TaSi2 (P3112), Rh substituting for Si, 1 in 18
functional: SevenNet-l3i5 (machine-learned potential)
energy of substitution: 0.34 eV